We ran EAM (force field) on Ag5Cu3 in No. 123 and found that its G_VRH is 29.52 GPa, its Young's modulus (Voigt–Reuss–Hill average) is 81.44 GPa, its second-order elastic constant C11 is 148.4 GPa, its second-order elastic constant C12 is 78.64 GPa, its second-order elastic constant C13 is 108.3 GPa and its second-order elastic constant C33 is 128.0 GPa.
We ran PET-OMat-S (machine-learned potential) on NiZnAs in No. 216 and found that its G_VRH is 32.61 GPa, its Young's modulus (Voigt–Reuss–Hill average) is 89.04 GPa, its second-order elastic constant C11 is 142.8 GPa, its second-order elastic constant C12 is 93.69 GPa, its second-order elastic constant C44 is 39.43 GPa and its Poisson's ratio νH in the Hill approximation is 0.365.